Computed values

According to GGA-PBEsol, GdTe2 (space group P4/nmm) (+2% uniaxial strain along [001], other dimensions held) has an average distance from each atom to its closest neighbor of 3.185 Å, a d_min(Gd–first shell) of 3.227 Å and a maximum first-shell Gd–neighbour separation r_max of 3.290 Å.

At the SCAN0 level, PbGe3Te4 (space group Pm) (remark: doubtful: the cells may differ in a second way, such as a distortion that only some of them made, so their differences needn't come from the stated change) shows an onset energy of strong light absorption (abs. coeff. 10/μm) of 1.934 eV, a spectral reflectance at 589 nm of 53.14 %, a real part of the complex refractive index at 589 nm of 6.022, an optical extinction coefficient at a wavelength of 589 nm of 1.448, a real part of the complex refractive index at 193 nm of 1.159 and an optical extinction coefficient at a wavelength of 193 nm of 2.346.

According to G0W0+BSE, ZrPbO3 (space group Amm2) (+4.5% shear strain between [100] and [010]) has a n(589 nm) with excitonic effects of 2.551. In experiments on unstrained ZrPbO3 (Pbam), the refractive index is 2.18 (at 589 nm, middle principal value).

At the MACE-MPA-0 (machine-learned potential) level, MgGaAlS3Se (space group Cm) shows a V/N of 23.6 A^3/atom.

According to r2SCAN+rVV10, ordered TiSe0.75Te1.25 (space group Cm) has a density of 5.731 g/cm^3, an average distance from each atom to its closest neighbor of 2.657 Å, an a of 26.67 Å, a cell length b of 3.662 Å, a c-axis length of 6.340 Å and a lattice angle β of the conventional cell of 93.86 degrees.

According to r²SCAN, Ir3Se2Te4 (space group C2/m) (-1.5% uniaxial strain along [100]) has a maximum first-shell Te–neighbour separation r_max of 2.876 Å and a mean transverse strain ε_trans of 0.515 %.

At the r²SCAN level, InKAs (space group C2/m) (on the lattice of RbInAs) shows a reciprocal of the direction-averaged inverse hole effective mass of 0.657 m₀, a shear modulus (VRH average) of 11.72 GPa, an aggregate Young's modulus Y (VRH) of 28.78 GPa, a Voigt-Reuss-Hill Poisson ratio ν_VRH of 0.228 and a longitudinal sound velocity vl (polycrystalline) of 2.963 km s⁻¹.

According to TASK, antifluorite ReK2Cl6 (-1.5% uniaxial strain along [001]) (remark: not the ground state) has a total magnetic moment per atom of 0.33 μB/atom.

At the r²SCAN level, CoRu4Zr5 (space group P4/mmm) shows a V/N of 17.0 A^3/atom.

At the PET-MAD-S 1.6 (machine-learned potential) level, Al5As4Sb (space group I-4) (+0.75% uniaxial strain along [001]) shows an E_strain of 0.317 meV per atom and a longitudinal stress in uniaxial tension (+) or compression (−) of 0.532 GPa.

According to GGA-PBEsol, Zr4Te3Se5 (space group Pm) has a formation energy from the elements of -1.10 eV/atom.

At the GGA-PBEsol level, CuMnZr2 (space group Immm) (-1.5% biaxial strain in the (001) plane) shows a N(E) within ~0.4 eV of EF of 0.868 states/eV per atom, an E_strain of 4.679 meV per atom and a mean biaxial stress (tension positive) of -2.882 GPa.

According to r²SCAN, Sn2ReMnNd2 (space group P-4m2) (at 4.5 GPa) (remark: doubtful: the cell isn't fully relaxed) has a N(E) within ~0.2 eV of EF of 1.170 states/eV per atom, an electron spin polarization in an energy window around EF of 36.07 % and a maximum site-projected spin moment of 3.694 μB.

According to AM05, Mn2NiZnC (space group P4/mmm) (spins 120° spiral) has a calculated bandgap energy of 0.00 eV.

According to PET-OMat-S (machine-learned potential), TiTaCo4Ir2 (space group Pmm2) has a formation energy from the elements of -0.39 eV/atom.

At the evGW0@r2SCAN level, Tl2MnSnTe4 (space group I-42m) (+2% biaxial strain in the (001) plane, other dimensions held) shows a calculated bandgap energy of 1.31 eV.